First-principles data

| formula | symmetry | method | enthalpy of formation [eV atom⁻¹] |
|---|---|---|---|
| orthorhombic SrScTi3SiN3 | Cmcm, #63 | DFT (r2SCAN) | -1.48 |
| Sr2ThIr8PbGe6Si2 | P4/mmm | DFT (r2SCAN) | -0.67 |